## N on O's site in amorphous InGaZnO4 of low density (5.24 g/cm³), charge +1, as N bonded to an O, with O bonded to Zn at 2.00 Å, In at 2.14 Å, In at 2.45 Å, and N bonded to Zn at 1.96 Å, In at 2.15 Å, In at 2.16 Å
r2SCAN results
remark: a learned potential made the glass
R_O-N: 1.532 angstrom
highest harmonic frequency from a partial Hessian of the defect atoms only: 753 cm-1
Bader charge on that O atom: -0.93 e
Bader charge on that N atom: -0.81 e